DFT results

Within r2SCAN, Pb2AuGe2 (#41) is found to have a mean density of states in a window of roughly ±0.2 eV centred on E_F of 0.426 states/eV per atom.

PtVTe4 (#10) (-1.6% uniaxial strain along [100]) was studied in PBE+D3(BJ), where its maximum first-shell bond length around tellurium equals 2.738 angstrom and its mean lateral strain ε_lat equals 0.478 %.

ScGe2SbS5 (P3m1) was studied in LDA (remark: doubtful), where its electron band mass equals 0.73 m_e.

NaCl-type CsF (+4.5% biaxial strain in the (001) plane, other dimensions held) was studied in PBEsol, where its lowest zone-centre optic mode frequency (negative when imaginary) equals 62.98 cm^-1, its average high-frequency dielectric constant equals 2.302, its directionally averaged long-wavelength refractive index equals 1.517 and its optical anisotropy Δn (n_e − n_o) equals 0.013. Experiment gives unstrained CsF (Fm-3m) an electronic permittivity of 2.16. Experiment gives unstrained CsF (cubic, Fm-3m) a refractive index of 1.506 (single crystal, at 300 nm, 298 K).

Within MACE-MPA-0 (machine-learned potential), Hf2Mg3O7 (#36) (+4.5% biaxial strain in the (001) plane, other dimensions held) is found to have an E_strain of 48.98 meV/atom and a half-trace of the in-plane stress tensor (compression negative) of 13.89 GPa.

Zr3N2O3 (#63) (-1.2% biaxial strain in the (001) plane) was studied in PBE, where its hole effective mass (harmonic mean over directions) equals 0.765 m_e, its E_strain equals 4.957 meV/atom and its half-trace of the in-plane stress tensor (compression negative) equals -4.396 GPa.

Within rev-vdW-DF2, SnCdO2 (#129) (at 2 GPa) is found to have a computed energy band gap of 1.0 eV.

Zr2SnCGe2 (#119) (-4.5% biaxial strain in the (001) plane) was studied in r2SCAN, where its a-axis lattice constant equals 3.846 angstrom, its lattice parameter c equals 18.75 angstrom, its crystal density equals 5.491 g/cc, its mean NN distance equals 2.383 angstrom, its minimum distance from Ge to its nearest neighbors equals 2.597 angstrom and its maximum first-shell bond length around germanium equals 2.730 angstrom.